Simulation summary

Q: What does PET-OMat-S (machine-learned potential) give for LiScCoH5 [P4/nmm] (-1.5% biaxial strain in the (001) plane)?
A: The strain energy Es is 1.818 meV atom⁻¹ and the average in-plane stress (tensile positive) is -2.465 GPa.

Q: What does PET-MAD-S 1.6 (machine-learned potential) give for monoclinic HfZr5N6 [Cm, #8] (-2.4% isotropic strain within the (001) plane)?
A: The strain energy Es is 23.78 meV atom⁻¹ and the average in-plane stress (tensile positive) is -13.79 GPa.

Q: What does PBEsol give for an isolated sheet of PbCl2 (uniaxial strain of +0.5% parallel to the shortest primitive vector)?
A: The strain energy Es is 0.045 meV atom⁻¹ and the in-plane uniaxial stress (+ tensile, − compressive) is 0.073 N/m.

Task: estimate the PBE result for orthorhombic Ba2SrTi3O9 [Amm2, #38] (-2.25% strain applied along the [100] axis).
Answer: strain energy Es 3.874 meV atom⁻¹ and uniaxial stress (+ tensile, − compressive) -4.122 GPa

Task: estimate the PBEsol result for Ba2ScNbO6 [P4/mmm] (+3% uniaxial strain along [110]).
Answer: strain energy Es 9.041 meV atom⁻¹ and uniaxial stress (+ tensile, − compressive) 7.184 GPa

Q: What does PBEsol give for orthorhombic LaTiO3 (-1.5% isotropic strain within the (001) plane)?
A: The strain energy Es is 4.389 meV atom⁻¹ and the average in-plane stress (tensile positive) is -3.792 GPa.

Q: What does CHGNet 0.3.0 (machine-learned potential) give for trigonal MgCdZnO3 [P3m1, #156] (under uniaxial strain of +1.5% in the [1-100] direction, other dimensions fixed)?
A: The strain energy Es is 1.334 meV atom⁻¹ and the uniaxial stress (+ tensile, − compressive) is 2.734 GPa.

Q: What does PET-OMAD-S (machine-learned potential) give for monoclinic ordered Hf1.5Zr1.5CN [Pm, #6] (+0.8% isotropic strain within the (010) plane)?
A: The strain energy Es is 1.982 meV atom⁻¹ and the average in-plane stress (tensile positive) is 2.792 GPa.